DFT results

[r²SCAN+rVV10] rhombohedral GeSb2S4 (R3m) (remark: doubtful: the gap is so narrow that the bands may be inverted): electron effective mass = 0.28 m_e
[vdW-DF2] trigonal Al2ScN3 (P3m1): electron effective mass = 0.82 m_e
[r2SCAN meta-GGA] GeSi3O8 (C2/m), +2% biaxial strain in the (010) plane: electron effective mass = 0.45 m_e
[DFT (PBEsol)] monoclinic ZrGe3Si2N8 (C2): electron effective mass = 0.35 m_e